Calculated properties

With HSE06 on r²SCAN geometries, we obtain for an In atom (with a share of the trapped electrons; neighbours O at 2.09, 2.19 and 2.26 Å; nearest metal Ga at 2.71 Å; 2.02 Å from the defect) at an O vacancy holding one H (charge -1; as H on metal; the missing O was bonded to 4 In; nearest metals In at 2.0 Å, In at 2.5 Å, In at 2.5 Å, Ga at 2.7 Å and In at 3.2 Å) in amorphous oxide with a metal composition of In:Ga:Zn = 10:1:1 (remark: such values missed their lab check, which had only other elements; a learned potential made the glass; it may ionize in a larger cell; metals trap two of the electrons, and in HSE06 such forms are almost never as stable as charge +1; includes a lasting rearrangement of the glass) a quadrupole coupling C_Q of ¹¹⁵In of -333 MHz and a field-gradient asymmetry η of 0.62. With optB86b-vdW on r²SCAN geometries, we obtain for platinum diffusion via vacancies in Os (P63/mmc, No. 194) (occupying the Os lattice site, associated with a missing Os atom) (remark: the same calculation in r2SCAN missed its lab check on differences between solutes) an activation energy of diffusion with equilibrium vacancies of 6.02 eV and an activation energy of diffusion at a fixed vacancy concentration of 2.71 eV.